Simulation summary

We ran PET-MAD-S 1.6 (machine-learned potential) on rhombohedral Sc$_4$YN$_5$ in No. 166 and found that its formation enthalpy is -2.1 eV atom⁻¹.
When Ni3Fe (Pm-3m) is measured, the saturation moment per atom is 1.2 μB (Cu3Au type, ordered, approximate). When L12 Ni3Fe in Pm-3m is calculated with SCAN, the magnetic moment is 1.3 μB per atom.
We ran MACE-MPA-0 (machine-learned potential) on trigonal TiNbWC$_3$ in No. 156 and found that its B$_0$ is 324 GPa.
We ran PBE+D3(BJ) on a free-standing 2D crystal of SnBiSbTe$_4$ and found that its electron affinity is 4.2 eV.
When trigonal HfSTe in No. 156 is calculated with PBE+D3(BJ), the average volume per atom is 25 A^3/atom.
When hexagonal TaAlCo$_6$ in No. 187 is calculated with AM05, the magnetic moment is 0.7 μB per atom.
When monoclinic CrTiCN in No. 8 is calculated with DFT-PBEsol, the average volume per atom is 9 A^3/atom.
When rhombohedral InAl$_3$O$_6$ in No. 146 is calculated with SevenNet-0 (machine-learned potential), the formation enthalpy is -2.6 eV atom⁻¹.
Measurements on unstrained Sn3N4 (γ, spinel, Fd-3m) find a density of 7.42 g/cm³. We ran DFT-PBE on beta-tin nitride (biaxial ε$_∥$ = -2%, (11$\bar{2}$0) plane) and found that its cell length c is 3.402 Å, its calculated density is 5.812 g cm⁻³, its mean nearest-neighbour distance is 2.041 Å, its d$_{min}$(Sn–first shell) is 2.036 Å, its longest Sn–neighbour distance in the first coordination sphere is 2.077 Å and its relative change in the (11$\bar{2}$0) interplanar spacing is 2.089 %.
We ran DFT-r2SCAN on B2 ZrRu and found that its B$_0$ is 193 GPa.
When LiKH2O2 in Pm (biaxial ε_∥ = -3%, (100) plane) is calculated with HSE06@PBE, the theoretical direct gap E$_g$,dir is 4.790 eV.
When Cd3MnAs2I2 in P3m1 (-1% uniaxial strain along [1-100]) is calculated with DFT-PBEsol, the largest on-site spin moment is 4.202 Bohr magnetons, the strain energy E$_s$ is 0.395 meV/atom and the uniaxial tensile stress (negative in compression) is -0.362 GPa.
When KLaHf2O6 in I-42m is calculated with r2SCAN+D3(BJ) (remark: without LO-TO splitting), the top zone-centre optical mode is 819 cm⁻¹.
When tetragonal EuAu$_2$Al$_2$ in No. 129 is calculated with PBE+U, the lattice parameter a is 4.461 Å and the cell length c is 10.70 Å.
We ran PBEsol+U on orthorhombic BaPbTi$_2$O$_6$ in No. 25 (at the lattice parameters of BaPbZr$_2$O$_6$) (remark: doubtful) and found that its electron effective mass is 1.02 m_e.
We ran DFT-PBE on orthorhombic Ir$_3$Pt in No. 65 ([100] axis strained uniaxially by +2.4%) and found that its longest Ir–neighbour distance in the first coordination sphere is 2.814 Å and its ⟨ε$_⊥$⟩ is -0.652 %.